First-principles data

Ta35MoN18 (space group Cm, no. 8)
functional: r2SCAN
bulk elastic modulus: 301 GPa

niobium sesquioxide (space group P4/mmm, no. 123)
functional: r2SCAN
bulk elastic modulus: 198 GPa

Cs4Cd6S9 (space group P1, no. 1)
functional: r2SCAN
bulk elastic modulus: 21 GPa

Ca5Al2Si2N8 (space group Pbcn, no. 60)
functional: r2SCAN
bulk elastic modulus: 137 GPa

Cu17SiP9 (space group I-4m2, no. 119)
functional: r2SCAN
bulk elastic modulus: 123 GPa

Ni21Cd5In9Sb7 (space group P-6, no. 174)
functional: r2SCAN
bulk elastic modulus: 118 GPa

KMnS2 (space group C2/m)
functional: r2SCAN
bulk elastic modulus: 26 GPa

SnSi7 (space group Cmcm, no. 63)
functional: r²SCAN+rVV10
bulk elastic modulus: 87 GPa

Hf3Zr5N8 (space group R-3m, no. 166)
functional: r2SCAN
bulk elastic modulus: 268 GPa

La3Ga4ClF (space group R3m)
functional: r²SCAN+rVV10
bulk elastic modulus: 65 GPa

LiV6O7 (space group C2/m, no. 12)
functional: r2SCAN
bulk elastic modulus: 176 GPa

Co3Ir2Pt (space group P3m1)
functional: r2SCAN
bulk elastic modulus: 266 GPa

CsIr2Al9 (space group P4/mbm, no. 127)
functional: r2SCAN
bulk elastic modulus: 49 GPa

TiW2N3 (space group P-62c, no. 190)
functional: r2SCAN
bulk elastic modulus: 375 GPa

orthorhombic erbium pentaphosphate
functional: r2SCAN
bulk elastic modulus: 75 GPa

Ti8SnSi15O48 (space group P1, no. 1)
functional: r2SCAN
bulk elastic modulus: 109 GPa

LiCaMgInTe4 (space group I-4, no. 82)
functional: r²SCAN+rVV10
bulk elastic modulus: 29 GPa

Ga2AlSe3 (space group P-31m, no. 162)
functional: r²SCAN+rVV10
bulk elastic modulus: 31 GPa

SbTeF7 (space group P1, no. 1)
functional: r²SCAN+rVV10
bulk elastic modulus: 21 GPa

Cs2Ca2BiSb (space group P4mm)
functional: r²SCAN+rVV10
bulk elastic modulus: 19 GPa

Tl23Cu7AuTcBr48 (space group P-1, no. 2)
functional: r²SCAN+U+rVV10
bulk elastic modulus: 19 GPa

SrCa(O2)(OH)2 (space group P21/m)
functional: r2SCAN
bulk elastic modulus: 41 GPa

CuNiTeSe3O10 (space group P1)
functional: r²SCAN+U+rVV10
bulk elastic modulus: 37 GPa

Zr2Ti2C3 (space group C2/m, no. 12)
functional: r2SCAN
bulk elastic modulus: 186 GPa

vanadium digermanide (space group P6_222, no. 180)
functional: r²SCAN+rVV10
bulk elastic modulus: 149 GPa

Cs3LiCuCl5 (space group Pnma)
functional: r²SCAN+rVV10
bulk elastic modulus: 16 GPa

Nb6Pd16Al7 (space group Fm-3m, no. 225)
functional: LDA
bulk elastic modulus: 201 GPa

SrGdScZrS6 (space group Pmc2_1, no. 26)
functional: r2SCAN
bulk elastic modulus: 61 GPa

Sr3PBr3 (space group I4_132, no. 214)
functional: r²SCAN+rVV10
bulk elastic modulus: 23 GPa

LaN2 (space group C2/c, no. 15)
functional: r2SCAN
bulk elastic modulus: 108 GPa

orthorhombic LuFeO3 (space group Pnma)
functional: r²SCAN+U
bulk elastic modulus: 199 GPa

Ta3Ni5Sb5 (space group C2, no. 5)
functional: r2SCAN
bulk elastic modulus: 128 GPa